DFT results

Compound  Space group  Functional  Volume per atom [Å³ per atom]
Ga2AlP2As  Imm2, no. 44  GGA-PBEsol  21.0
Y2TiNbGe2  P-4m2, no. 115  HSE  21.0